Calculated properties

At the ωB97M-V//ωB97X-D3(BJ) level, the gas-phase reaction CrOBr⁻ → CrBr⁻ + O (remark: not checked against measurements; unsure, as CCSD(T) disagrees; a ground state's spin is unsure) shows an E_diss at 0 K of 5.47 eV.

According to RPBE-D3//r2SCAN+rVV10, acetic acid adsorbed on Si(100)-(2×1), with one H on each dimer atom (coverage 0.85 per nm², intact) (remark: not checked against measurements; at best metastable, as a reacted form is lower in r2SCAN+rVV10) has an E_slab+ads − E_slab − E_ads,free of -0.26 eV.

According to transition-state theory on r2SCAN+rVV10, the reaction O-H* + Hf(NMe2)4 → O-Hf(NMe2)3* + HNMe2 (Hf(NMe2)4 = tetrakis(dimethylamido)hafnium) at a full inhibitor layer of butanethiol (bound by BuSH + OH* → C4H9S* + H2O; 3.1 per nm²), less one molecule per cell, on amorphous Ta₂O₅ surface bearing 4.7 OH groups per nm² (1.27 nm² slab cell, gas phase at 10 Pa) (remark: not checked against measurements; an upper limit; one patch of a glass that a learned potential made; the slab has a lower form; with estimated vibrations) has a base-10 logarithm of the reactive sticking coefficient, 250 °C of 0.0.

According to r2SCAN, a tin–vacancy defect pair (Sn_Ga–V_Zn) in InGaZnO₄ (indium gallium zinc oxide) (P2/m, monoclinic) (Ga and Zn ordered in rows, charge -1, atom: O with 2 Ga at 1.83 to 1.84 Å and 1 Zn at 2.12 Å, 2.1 Å from the defect) has a net Bader charge on O in the ground state of -1.27 e and a Bader charge difference Δq of O (defective minus pristine crystal) of 0.03 e.

At the HSE06 level, wurtzite Al0.67Sc0.33N with Zn on 6.25% of the cation sites and compensating vacancies on 2.08% of the N sites (stress-free, one quasi-random Al29Sc16Zn3N47 cell, single domain) (remark: not checked against measurements) shows an elastic stiffness constant C11 of 289 GPa, an elastic stiffness constant C12 of 139 GPa, an elastic stiffness constant C13 of 125 GPa, an elastic stiffness constant C33 of 196 GPa and an elastic stiffness constant C44 of 93 GPa.

At the RPBE//r2SCAN+rVV10 level, the etch step *W + *OH + HCl(g) → *W-Cl + H2O(g) (HCl turning OH into H2O; once the site has reacted with 1 HCl) on W(110), with half a layer of O in threefold hollows (2×1) (1.13 nm² cell) (remark: not checked against measurements; a better way to the gas may need less) shows a reaction energy of the product desorption step of 0.03 eV.

At the r2SCAN+rVV10 level, the removal of one surface atom as CuF(g) on F-covered Cu(110) at a coverage of 8.4 F atoms/nm², starting from the clean surface (simulation cell with a 0.72 nm² cross-section parallel to the surface) (remark: not checked against measurements; an upper bound) shows a ΔE_rem (minimum over sites found, any ligands supplied by the surface) of 4.04 eV.

According to HSE06 on r2SCAN+rVV10 geometries, o-HfO₂ (Pca2₁, polar) (lattice-matched to the polar phase's (101) plane under +1% biaxial strain, in its own preferred orientation by energy) (remark: not checked against measurements) has a shift of the highest occupied level from its position in the polar Pca2_1 film, using anion alignment of -0.01 eV and an E_CBM − E_CBM(polar Pca21 film), aligned at the anions of 0.00 eV.

At the r2SCAN+rVV10//rev-vdW-DF2 level, the sublimation Ti2(C6H15NSi)2(NMe2)4(s) → Ti2(C6H15NSi)2(NMe2)4(g) (C6H15NSi has SMILES CC[Si]([N-2])(CC)CC) (crystalline molecular solid, P21/c symmetry, primitive-cell Z = 2) (remark: the same calculation in rev-vdW-DF2 missed its lab check on differences between like compounds) shows a static-lattice sublimation energy of 152.8 kJ mol⁻¹ and a solid-to-gas enthalpy change at 298 K of 151.0 kJ mol⁻¹.

According to rev-vdW-DF2, HCOO coadsorbed with EtCp on Ru(0001) (EtCp preadsorbed at 1.9 nm⁻²) (1.59 nm² of surface per periodic cell) (remark: this method missed its lab check on clean surfaces) has a formation energy (gas-phase references: H₂O, CH₄, H₂) of 0.51 eV.

According to r2SCAN+rVV10, one H2O molecule in organosilicate glass (SiCOH) with two methyl groups to three Si (modelled as Si27C18O45H54) (at one cell's lowest site, centred 2.75 Å from the nearest atom of the undisturbed glass, closest contact H to O 2.10 Å, at rest) (remark: the glass is a bond-switching model) has a maximum guest harmonic frequency in the frozen-host approximation of 3830 cm-1, a 2nd highest harmonic eigenfrequency of the guest with the glass immobilised of 3700 cm-1, a harmonic vibrational frequency of the guest's 3rd highest mode with the glass atoms frozen of 1610 cm-1, a 4th highest guest harmonic frequency in the frozen-host approximation of 440 cm-1, a 5th highest guest harmonic frequency in the frozen-host approximation of 280 cm-1 and a 6th highest guest harmonic frequency in the frozen-host approximation of 250 cm-1.

At the r2SCAN+rVV10//rev-vdW-DF2 level, Mo(NH₂)Cl₂(ad) → Mo(NH₂)Cl(ad) + Cl(ad) on β-Mo₂N(001) (Mo/N-terminated) (remark: the same calculation in rev-vdW-DF2 missed its lab check) shows an activation energy from the adsorbed reactant of 0.04 eV.

At the HISS level, interstitial hydrogen (Hᵢ) in monoclinic zirconium oxide (P2₁/c, monoclinic) (net spin moment: 0 μB for charge +1, 1 μB for charge 0) (remark: one charge is never the lowest (negative U)) shows a generalised configuration coordinate offset ΔQ between the +1 and 0 charge states of 1.66 amu^½ Å and a maximum ionic displacement between the +1 and 0 charge states of 0.19 Å.

At the PBE0-D3(BJ) on r2SCAN+rVV10 geometries level, one N2 molecule in low-density SiO₂ glass (at the bottleneck of one simulation cell, centered 2.89 Å from the nearest atom of the unperturbed glass, shortest guest–host contact N···O 2.94 Å) (remark: not checked against measurements; the glass is a bond-switching model; the top is approximate, as no saddle converged) shows a bottleneck energy of the easiest permeation path through the glass, relative to the permeant in vacuum of -0.13 eV and a diffusion barrier (highest point on the lowest-barrier path through the glass, relative to the lowest-energy site) of 0.13 eV.

At the r2SCAN+rVV10//rev-vdW-DF2 level, MoOBr2 adsorbed on Si-terminated Mo3Si(110) (remark: the same calculation in rev-vdW-DF2 missed its lab check on binding energies) shows a ΔG of adsorption at 200 °C and a pressure of 10 Pa, harmonic adsorbate model of -2.61 eV, a ΔG of adsorption at 300 °C and a pressure of 10 Pa, harmonic adsorbate model of -2.31 eV and a ΔG of adsorption at 400 °C and a pressure of 10 Pa, harmonic adsorbate model of -2.01 eV.

At the PBEsol level, Sn substituting for Ru at the Σ3 (112)[1-10] symmetric tilt grain boundary in CsCl-type RuAl (one solute atom per 0.87 nm²) (remark: not checked against measurements) shows a ΔE_seg for the lowest-energy segregation site, bulk RuAl substitutional reference (negative = attractive) of -0.67 eV.